First-principles data

Formula & Symmetry & System & measured & Functional & Result \\
\hline
monoclinic Rb$_2$LaInTe$_4$ & P2/m & - & - & r²SCAN & compression modulus 27 GPa \\
tetragonal MoCrIr$_6$ & P4/mmm & - & - & MACE-MPA-0 (machine-learned potential) & lowest ω$_{opt}$(Γ) (< 0 if imaginary) 106.4 cm⁻¹ \\
rhombohedral SrLu$_2$HfO$_6$ & R$\bar{3}$ & -1% biaxial strain in the (0001) plane & - & r²SCAN & hole effective mass m$_h$* harmonically averaged over directions 3.183 m₀ \\
orthorhombic LaNiSn$_2$ & Cmcm & - & - & PBEsol & average volume per atom 22.8 A^3/atom \\
orthorhombic YTaO$_4$ & Cmc2$_1$ & -3% uniaxial strain along [001] & unstrained YTaO4 (phase not stated): density 7.5 g/cm³ (Nb-activated phosphor) & r²SCAN & cell parameter a 3.879 angstrom; b lattice parameter 15.25 angstrom; lattice constant c 5.251 angstrom; density 7.138 g/cm³; avg. NN distance r$_{NN}$ 1.995 angstrom; shortest Ta nearest-neighbour distance 1.882 angstrom \\
monoclinic Ti$_3$SnO$_8$ & P2 & +1.5% uniaxial strain along [100] & - & r²SCAN & m$_e$* 1.62 m₀ \\
rhombohedral CrZnO$_2$ & R$\bar{3}$m & - & - & RPA@r2SCAN & heat of formation -1.62 eV atom⁻¹ \\
monoclinic CoPS$_3$ & C2/m & - & - & LDA (VWN) & D(E) averaged from about 0.2 eV below to about 0.2 eV above E$_F$ 0.537 states/eV per atom \\